Calculated properties

compound	symmetry	method	density of states at the Fermi level [per eV per atom]
Sr2Pt3Zn6	#189	r²SCAN	0.34
TiCuSn4	#124	r²SCAN	0.46
MgPd2In	#225	r²SCAN	0.35
Hf2FeAl3	#194	r²SCAN	0.55
Y4Ag3Sn	I4/mmm	r²SCAN	0.60
BaRuGa3	Pm-3m	r²SCAN	0.56
NaIr4S8	Cm	r²SCAN	0.30
O3-NaTiS2	R-3m	r²SCAN	0.26
Hf3Ti3NiSb2	#189	r²SCAN	0.45
Ca4In5Ga2	#10	r²SCAN	0.49
VW3Cr4	#123	r²SCAN	0.33
KIr2As2	#139	r²SCAN	0.25
LaSc2O4	#227	r²SCAN	0.42
LaCuGeF	#129	r²SCAN	0.35
Nb2NiB3	#69	r²SCAN	0.18
MnFeGa	#62	r²SCAN	0.40
Ti5CrRu6	#71	r²SCAN	0.35
CsHg2	#74	r²SCAN	0.65
CaLaAg2	#123	r²SCAN	0.69
Ag5F	#65	r²SCAN	0.23
V4SiC2	#63	r²SCAN	0.53
ZrTi3C2Sb2	P3m1	r²SCAN	0.64
La2Pt4GaAl	#164	r²SCAN	0.44
La2Rh3IrSi4	#115	r²SCAN	0.64